DFT results

According to r2SCAN meta-GGA, SnCd4SiO8 (P2/m, monoclinic) has an E_f of -1.69 eV/atom.